## corundum (aluminum(III) oxide), Y dopant on an Al site, charge +1, spin 1/2, about C1 symmetry, nucleus: Al with 5 O at 1.79 to 2.00 Å, 2.34 Å from the atom with the most spin
DFT-HSE06 results
remark: the sign means little, as η is near 1
aluminum-27 nuclear quadrupole coupling eQV_zz/h: -6.85 MHz
EFG asymmetry parameter η: 1

## 2H-aluminium nitride, H interstitial defect paired with a N self-interstitial, charge -1, spin 1/2, about Cs symmetry, nucleus: Al with 4 N at 1.76 to 1.92 Å, 1.76 Å from the atom with the most spin
DFT-HSE06 results
remark: this charge is never the stable one; the sign means little, as η is near 1
aluminum-27 nuclear quadrupole coupling eQV_zz/h: 9.57 MHz
EFG asymmetry parameter η: 1